First-principles data

In diffusion along the Σ5(310)[001] STGB in fcc Rh | GGA-PBEsol (remark: the same calculation in r2SCAN missed its lab check) | ΔE$_{seg}$ (reference: most stable solute site in bulk Rh, negative = segregation favored): -0.77 eV